Calculated properties

Compound, Symmetry, Case, Functional, Remark, Electron capture cross section by direct multiphonon emission at 300 K for the defect in charge state 0 [cm²]
monoclinic HfO2, P21/c, "interstitial N, net spin 1 μB at charge 0 and 0 μB at charge -1", HISS + one-dimensional multiphonon theory with HSE06 coupling, "such values missed their lab check badly, and real capture can be far faster", 1.1e-19